compound; symmetry; functional; mean atomic volume [A^3/atom]
CaMgHfZrN4; P2/m; MS-PBEl; 12